Calculated properties

With HSE06, we obtain for a nearest-neighbor In_Hf–Ba_Hf pair in monoclinic HfO₂ (P2₁/c, monoclinic) (remark: the host may rearrange around Ba_Hf–In_Hf(-1); the host may rearrange around Ba_Hf(0)) a binding energy of the complex for Ba_Hf⁰ + In_Hf¹⁻ ⇌ (Ba_Hf-In_Hf)¹⁻ (energy released on pairing) of 0.91 eV.
With r2SCAN with HSE06 band edges, we obtain for a F_O center in MgSeO₃ (Pnma, orthorhombic) (8d: 0.18, 0.08, 0.36) an emission FWHM at 300 K for electron capture in charge state +1 of 0.78 eV.
Calculations on a v_Zn center in ZnPt₃O₆ (Cmmm, orthorhombic) (μi fixed by the host's decomposition phases) with r2SCAN with HSE06 band edges (remark: further charges may be stable) yield an energy of formation for net charge 0 with the electron chemical potential at the VBM of 2.14 eV, an energy of formation for net charge -1 with the electron chemical potential at the VBM of 2.19 eV and an energy of formation for net charge -2 with the electron chemical potential at the VBM of 2.38 eV.
Calculations on Al vacancy in GaAl3P4 (P-43m) with HSE06 yield a (3+/1+) transition level above the valence band of 0.80 eV, a (3+/1+) transition level below the conduction band of 1.52 eV, a (1+/1-) transition level above the valence band of 1.22 eV, a (1+/1-) transition level below the conduction band of 1.09 eV, a (1-/2-) double acceptor level above the valence band of 1.31 eV and a (1-/2-) double acceptor level below the conduction band of 1.00 eV.